Computed values

At the transition-state theory on optB88-vdW//r2SCAN+rVV10 level, the reaction Hf(NMe2)4 → C8H23HfN4* + H* (by C-H scission; Hf(NMe2)4 = tetrakis(dimethylamido)hafnium) at a full inhibitor layer of benzotriazole (bound by benzotriazole → C6H5N3*; 2.0 per nm²) on clean tungsten (110) surface (1.48 nm² surface unit cell, gas-phase pressure of 10 Pa) (remark: not checked against measurements; assumes that the H is carried off; with estimated vibrations) shows a log₁₀ of the net reaction rate per surface site (s⁻¹) at 150 °C, side reactions ignored of -1.5, a log₁₀ of the net reaction rate per surface site (s⁻¹) at 250 °C, side reactions ignored of -2.5 and a log₁₀ of the net reaction rate per surface site (s⁻¹) at 350 °C, side reactions ignored of -3.2. At the transition-state theory on rev-vdW-DF2//r2SCAN+rVV10 level, dicarbonyl(cyclopentadienyl)cobalt adsorbed on a full inhibitor layer of butanethiol (bound by BuSH → C4H9S* + ½ H2; 5.7 per nm²), less one molecule per cell, on clean ruthenium (0001) surface (1.57 nm² surface unit cell, gas-phase pressure of 10 Pa) (remark: not checked against measurements; it binds more strongly between the inhibitors; rates may be too high at low temperature; with estimated vibrations) shows a log10 θ_mol,eq (fractional, non-reactive) at 250 °C of -10.0. At the r2SCAN+rVV10 level, the reaction O-H* + O-SiH3* → (O)2SiH2* + H2 (later ligand exchange; following O-H* + SiH3(NiPr2) → O-SiH3* + HNiPr2; the grafted Si is bonded to one O of the surface) on α-Al2O3(0001), hydroxylated, 15.3 bridging OH groups/nm² (in-plane supercell area 1.37 nm²) shows a product-state bond length of the newly formed Si–O bond of 1.65 Å. According to BEEF-vdW on rescaled rev-vdW-DF2 geometries, Pt in place of one Si atom 0.4 Å below the Si-terminated ZrSi2(021) surface (axes c < a < b, Pt relaxes off the site) (remark: the same calculation in rev-vdW-DF2 missed its lab check on pure metals) has a substitution energy of Pt for Si relative to bulk Pt and bulk Si of -1.11 eV and a solute segregation energy (zero at the corresponding site 5.3 Å deep, negative where this site is more stable) of -1.05 eV. According to HSE06 on r2SCAN geometries, a Zn atom (neighbours O at 1.86, 1.92 and 2.14 Å; H at 1.70 Å; nearest metal In at 2.97 Å; 1.7 Å from the defect) at an O vacancy holding one H (charge +1; as H on metal; the missing O was bonded to 1 In and 3 Zn; nearest metals Zn at 1.8 Å, Zn at 2.0 Å, In at 2.2 Å, Zn at 2.6 Å and Ga at 3.3 Å) in a-InGaZnO4 (remark: such values missed their lab check; a learned potential made the glass) has a ⁶⁷Zn C_Q of 29.3 MHz and an asymmetry parameter of the nuclear quadrupole interaction of 0.36. According to ωB97X-D3(BJ), gaseous HCNH⁺ (singlet, cation of: iminomethyl radical) has a bond distance d(C–H) of 1.084 Å, a d(C–N) of 1.129 Å and a bond distance d(N–H) of 1.016 Å. According to r2SCAN, an O atom (bonded to 2 In and 1 Ga at 1.89 to 2.08 Å) in amorphous In-Ga-Zn oxide (In:Ga:Zn = 2:1:1) (defect-free, quenched sample 6) (remark: such values missed their lab check; a learned potential made the glass) has a ¹⁷O C_Q of 3.98 MHz and an asymmetry parameter of the nuclear quadrupole interaction of 0.77. At the optB88-vdW//r2SCAN+rVV10 level, the reaction Mo(PhEt)2 → Mo(PhEt)* + PhEt (with further changes of bonds; Mo(PhEt)2 = bis(ethylbenzene)molybdenum) on Si(100)-(2×1), with one H on each dimer atom (1.18 nm² cell) (remark: r2SCAN+rVV10 missed its lab check on barriers; a lower path may exist; an electron probably moves on adsorption; crowded by its periodic images; from a constrained structure, not a true saddle) shows an activation barrier from the adsorbed state of 1.96 eV.